First-principles data

We ran PBEsol (partly with r2SCAN force constants) + T-matrix and Boltzmann transport on V on Si's site in 4H-SiC in P63mc (4H polytype, quasi-cubic (k) Si site, charge +1, no free-carrier scattering, 1e20 defects/cm³, averaged over directions) (remark: the same calculation in r2SCAN missed its lab check on dopants that give free carriers; the defect's scattering is probably a little low; from a small supercell, whose images affect the defect strongly) and found that its lattice thermal conductivity at 300 K (free paths limited by boundaries to 20 nm) is 25.3 W/(m K), its lattice thermal conductivity at 300 K (free paths limited by boundaries to 100 nm) is 56.3 W/(m K) and its lattice thermal conductivity at 300 K (free paths limited by boundaries to 1000 nm) is 115 W/(m K). We ran HSE06 (partly with r2SCAN force constants) + T-matrix and Boltzmann transport on N on C's site in C in Fd-3m (neutral, 1 unpaired electron) (remark: the same calculation in r2SCAN missed its lab check; leaves out scattering by the defect's spin or reorientation; from a small supercell, whose images affect the defect strongly) and found that its lattice thermal conductivity at 300 K (1e17 defects/cm³) is 2610 W/(m K), its lattice thermal conductivity at 300 K (1e18 defects/cm³) is 2560 W/(m K), its lattice thermal conductivity at 300 K (1e19 defects/cm³) is 2200 W/(m K), its lattice thermal conductivity at 300 K (1e20 defects/cm³) is 1240 W/(m K) and its lattice thermal conductivity at 300 K (1e21 defects/cm³) is 528 W/(m K). When Zr on the Ga site (Zr_Ga) in ZnInGaO4 in R3m, No. 160 (ordered host, defect charge +1, defect density 1E20/cm³, carrier scattering of phonons omitted, direction-averaged) is calculated with r2SCAN + T-matrix and Boltzmann transport (remark: this method missed its lab check on dopants that give free carriers; the real, disordered material conducts heat much less well), the lattice thermal conductivity at 300 K (with only the defect's mass change) is 24.6 W/(m K). We ran r2SCAN + T-matrix and Boltzmann transport on F on the As site (F_As) in cubic AlAs (charge state +2, off-center F, free-carrier scattering neglected, defect concentration 1×10²⁰ cm⁻³) (remark: this method missed its lab check on dopants that give free carriers; the defect's scattering is probably a little low) and found that its lattice thermal conductivity at 300 K (with only the defect's force-constant change) is 24.9 W/(m K). When As on Al's site in wurtzite AlN in P63mc (charge +2, no free-carrier scattering, 1e20 defects/cm³) is calculated with r2SCAN + T-matrix and Boltzmann transport (remark: this method missed its lab check on dopants that give free carriers; the defect's scattering is probably a little low), the lattice thermal conductivity at 300 K (perpendicular to c) is 183 W/(m K) and the lattice thermal conductivity at 300 K (along c) is 175 W/(m K). When Ge on the Al site (Ge_Al) in corundum (Al2O3) (charge state -3, off-center Ge, free-carrier scattering neglected, defect concentration 1×10²⁰ cm⁻³) is calculated with r2SCAN + T-matrix and Boltzmann transport (remark: this method missed its lab check on dopants that give free carriers; the defect's scattering is probably a little low; may not be converged in the phonon mesh), the lattice thermal conductivity at 300 K (perpendicular to c) is 22.6 W/(m K) and the lattice thermal conductivity at 300 K (along c) is 22.3 W/(m K). When C on the B site (C_B) in c-BN (charge-neutral paramagnetic centers with 1 unpaired electron, N_def = 1×10^20 cm^-3) is calculated with PBEsol (partly with r2SCAN force constants) + T-matrix and Boltzmann transport (remark: the same calculation in r2SCAN missed its lab check; leaves out scattering by the defect's spin or reorientation), the lattice thermal conductivity at 300 K (free paths limited by boundaries to 20 nm) is 63.2 W/(m K), the lattice thermal conductivity at 300 K (free paths limited by boundaries to 100 nm) is 177 W/(m K) and the lattice thermal conductivity at 300 K (free paths limited by boundaries to 1000 nm) is 392 W/(m K).